Simulation summary

At the LDA level, CaInCl3 (space group Cmcm) shows a K_0 of 30 GPa.

According to PET-MAD-S 1.6 (machine-learned potential), Sn6S3TeSe2 (space group Cm) has a K_0 of 28 GPa.

At the SevenNet-l3i5 (machine-learned potential) level, Ca2N2S (space group C2/c) shows a K_0 of 62 GPa.

According to PBEsol, PtZn3 (space group P63/mmc) has a K_0 of 149 GPa.

At the PET-MAD-S 1.6 (machine-learned potential) level, SrNbIr2Al (space group I-4m2) shows a K_0 of 124 GPa.

According to PET-OMat-S (machine-learned potential), Rb2TlInTe2 (space group Pm) has a K_0 of 11 GPa.

According to SevenNet-l3i5 (machine-learned potential), MgRh2PdB (space group P4/mmm) has a K_0 of 168 GPa.

At the HSE06 level, MgAg2Al2 (space group C2/m) shows a K_0 of 76 GPa.

At the MACE-MPA-0 (machine-learned potential) level, Mg3IrGa3Ge2 (space group P-62m) shows a K_0 of 69 GPa.

At the PET-OMat-S (machine-learned potential) level, Fe5Al4Si (space group P4/mmm) shows a K_0 of 176 GPa.

At the rev-vdW-DF2 level, Pt3Te4Se2 (space group R3) shows a K_0 of 53 GPa.

According to PBEsol, CaSbO2Cl (space group P21/m) has a K_0 of 48 GPa.

At the PET-OMat-S (machine-learned potential) level, LaNi4Ag (space group F-43m) shows a K_0 of 120 GPa.

According to SevenNet-0+D3(BJ) (machine-learned potential), Ca2AlSbO6 (space group C2/m) has a K_0 of 159 GPa.

At the rVV10 level, PbMgS2 (space group C2/m) (remark: doubtful: it relaxed to a cell whose proportions differ from the given one's by over 8%) shows a K_0 of 63 GPa.

According to PBEsol, ordered BaRhSi2.5Ge0.5 (space group Amm2) has a K_0 of 99 GPa.

At the HSE06 level, Sc2HfN3 (space group P-3m1) shows a K_0 of 236 GPa.

At the PET-OMAD-S (machine-learned potential) level, Ga5NP4 (space group I-4) shows a K_0 of 93 GPa.

At the PET-OMat-S (machine-learned potential) level, Ca8ZnAg3 (space group P422) shows a K_0 of 27 GPa.

At the PET-MAD-S 1.6 (machine-learned potential) level, CaRh3SiGe (space group P-6m2) shows a K_0 of 149 GPa.

At the GFN1-xTB (tight binding) level, TiWSSe3 (space group P3m1) (remark: doubtful: it relaxed to a cell whose proportions differ from the given one's by over 8%) shows a K_0 of 52 GPa.

According to SevenNet-0 (machine-learned potential), ordered Mg0.75Zn0.25Se (space group Cmmm) has a K_0 of 68 GPa.

At the LDA level, BVO4 (space group I41/amd) shows a K_0 of 298 GPa.

According to HSE06, ZnScS2 (space group R-3m) has a K_0 of 68 GPa.

At the PBEsol level, ZrAuAg2 (space group Pmm2) shows a K_0 of 128 GPa.

According to PET-MAD-S 1.6 (machine-learned potential), BaCa2PSb (space group P4mm) has a K_0 of 29 GPa.

At the PBEsol level, Ba2La2AgAuSe2Te4 (space group Amm2) shows a K_0 of 43 GPa.

According to PBEsol, BaScAuTe3 (space group Cmcm) has a K_0 of 44 GPa.

At the PBEsol level, HfRhPdCu (space group Pmmm) shows a K_0 of 203 GPa.

According to PET-OMAD-S (machine-learned potential), SrZrAg2Zn2 (space group P-3m1) has a K_0 of 59 GPa.

At the SevenNet-0 (machine-learned potential) level, MgLuPdAg (space group F-43m) shows a K_0 of 76 GPa.

According to PBEsol, ordered Hg0.25Zn0.75Se0.75Te0.25 (space group Pmm2) has a K_0 of 57 GPa.